Computed values

Cd5HgSSe5 (R3, #146), neutral H interstitial defect, 24-atom cell / r2SCAN meta-GGA (remark: doubtful: the moment doesn't fit the electron count, so bands are partly filled on this k-mesh) / M_tot per cell: 0.778 Bohr magnetons / largest single-site spin moment (m_max): 0.177 Bohr magnetons
CsCr5S8 (C2/m), Se substituting for S (site 1 of 4), 1 in 16 / r2SCAN+rVV10 (remark: not the ground state) / M_tot per cell: 30 Bohr magnetons / largest single-site spin moment (m_max): 2.924 Bohr magnetons
Rb2SeF4Br2 (I4/mmm, #139), Ba at the Rb position, 1 in 8 / HSE06 hybrid DFT (remark: doubtful) / M_tot per cell: 1 Bohr magnetons
Ca2PtO4 (Cmmm), N substituting for O (4-fold site), 1 in 16 / r2SCAN meta-GGA / M_tot per cell: 1 Bohr magnetons / largest single-site spin moment (m_max): 0.554 Bohr magnetons
cobalt nickel silicide Co3NiSi8 (C2/m, #12), neutral Co-on-Si antisite defect (site 4 of 4), 36-atom cell / r2SCAN meta-GGA (remark: doubtful) / M_tot per cell: 2.214 Bohr magnetons / largest single-site spin moment (m_max): 1.753 Bohr magnetons
Zr3Si5C8 (P3m1), As substituting for C (site 5 of 8), 1 in 24 / DFT-LDA (remark: doubtful: the moment doesn't fit the electron count, so bands are partly filled on this k-mesh) / M_tot per cell: 0.885 Bohr magnetons / largest single-site spin moment (m_max): 0.176 Bohr magnetons
Ge2Si5 (I-4m2, #119), neutral Ge vacancy (site 1 of 2), 70-atom cell / DFT (PBEsol) (remark: doubtful) / M_tot per cell: 0.245 Bohr magnetons / largest single-site spin moment (m_max): 0.025 Bohr magnetons
CaCu2O4 (Pmna), Cd substituting for Cu, 1 in 8 / WC / M_tot per cell: 1 Bohr magnetons / largest single-site spin moment (m_max): 0.323 Bohr magnetons